DFT (r2SCAN) predicts that K5Nb(CN)8 (I-4) has an effective hole mass parallel to the ab plane of 4.3 m_e and a hole effective mass along the c axis of 30 m_e.